Simulation summary

| crystal | symmetry | case | theory | remark | result |
|---|---|---|---|---|---|
| TiFeP | P-62m | - | DFT-r2SCAN | - | DOS near E_F (about ±0.4 eV) 0.651 states/eV per atom |
| YCu6Ga6 | C2/m | - | vdW-DF-cx | - | DOS near E_F (about ±0.4 eV) 0.263 states/eV per atom |
| Na2MnTiS4 | P2/m | Cu atom occupying a Mn lattice site, substitution level 1/4 | DFT (LDA) | - | DOS near E_F (about ±0.4 eV) 0.352 states/eV per atom; spin polarisation near the Fermi level 12.49 %; cell spin magnetic moment 4.613 μ_B; highest spin moment of any atom 4.339 μ_B |
| AgAl6 | I4/mmm | neutral Al vacancy (site 3 of 3), simulation box of 35 atoms | DFT-r2SCAN | - | DOS near E_F (about ±0.4 eV) 0.323 states/eV per atom |
| Ca3Cu2Zn2Sb4 | P-3m1 | neutral Cu vacancy, simulation box of 44 atoms | DFT (LDA) | - | DOS near E_F (about ±0.4 eV) 0.125 states/eV per atom |
| ScHf3Al8 | Cm | Tl substituting for Al (site 2 of 4), 1 in 24 | TASK | - | DOS near E_F (about ±0.4 eV) 0.302 states/eV per atom |
| Cr3PtN | Pm-3m | S substituting for N, 1 in 8 | DFT-r2SCAN | doubtful | DOS near E_F (about ±0.4 eV) 0.901 states/eV per atom; spin polarisation near the Fermi level 42.60 %; highest spin moment of any atom 2.687 μ_B |
| Ba2GeTe5 | Cm | neutral Ba vacancy, simulation box of 32 atoms | DFT-PBEsol | - | DOS near E_F (about ±0.4 eV) 0.374 states/eV per atom |
| Ti2MnIr2NiAl2 | P-4m2 | Ru atom occupying an Ir lattice site (site 1 of 2), substitution level 1/8 | DFT-r2SCAN | - | DOS near E_F (about ±0.4 eV) 0.443 states/eV per atom |
| Y3Ag2Si4 | C2/m | Sb atom occupying a Si lattice site (next to 2 Ag and 1 Si), substitution level 1/12 | DFT (LDA) | - | DOS near E_F (about ±0.4 eV) 0.379 states/eV per atom |
| Mg4Pt5Al | P4/mmm | - | r²SCAN+SOC | - | DOS near E_F (about ±0.4 eV) 0.239 states/eV per atom |
| BaNbNiAs2 | I-4m2 | P substituting for As, 1 in 10 | BLYP | - | DOS near E_F (about ±0.4 eV) 0.703 states/eV per atom |
| Hf5TaC4N2 | P-3m1 | Zr atom occupying a Hf lattice site (site 3 of 3), substitution level 1/15 | DFT-PBEsol | - | DOS near E_F (about ±0.4 eV) 0.196 states/eV per atom |
| Y8CSe3S4 | R-3m | La substituting for Y (next to 3 S and 3 Se), 1 in 16 | DFT-PBEsol | - | DOS near E_F (about ±0.4 eV) 0.346 states/eV per atom |
| TiWNi2Si2 | P2_1/m | Cu atom occupying a Ni lattice site (site 2 of 2), substitution level 1/8 | v2-sregTM | - | DOS near E_F (about ±0.4 eV) 0.585 states/eV per atom |
| TiTa5Al2C4 | P3m1 | - | r²SCAN-L | - | DOS near E_F (about ±0.4 eV) 0.291 states/eV per atom |
| Pt2Si3 | P63/mmc | - | MN15-L | - | DOS near E_F (about ±0.4 eV) 0.232 states/eV per atom |
| CdPbS2 | P4/mmm | - | DFT-r2SCAN | - | DOS near E_F (about ±0.4 eV) 0.110 states/eV per atom |
| Sr2Au3Bi | Fmmm | neutral Au vacancy (site 1 of 2), simulation box of 36 atoms | DFT-r2SCAN | - | DOS near E_F (about ±0.4 eV) 0.271 states/eV per atom |
| A15 V3Au | Pm-3n | Bi substituting for V, 1 in 24 | DFT-r2SCAN | - | DOS near E_F (about ±0.4 eV) 1.230 states/eV per atom |
| Co2Pt3Ni2 | R3m | Au substituting for Pt (next to 3 Ni and 9 Pt), 16.7% Au | DFT-PBEsol | - | DOS near E_F (about ±0.4 eV) 1.237 states/eV per atom; spin polarisation near the Fermi level -58.08 %; cell spin magnetic moment 11.35 μ_B; highest spin moment of any atom 1.890 μ_B |
| La2Pd3AgP4 | P-4m2 | neutral antisite Pd on the Ag sublattice, simulation box of 40 atoms | r²SCAN+SOC | - | DOS near E_F (about ±0.4 eV) 0.324 states/eV per atom |
| Au7AgGa2Sb2 | I4/mmm | neutral Sb vacancy, simulation box of 24 atoms | DFT-r2SCAN | - | DOS near E_F (about ±0.4 eV) 0.369 states/eV per atom |
| AuBi | P6_3/mmc | - | TM | - | DOS near E_F (about ±0.4 eV) 0.406 states/eV per atom |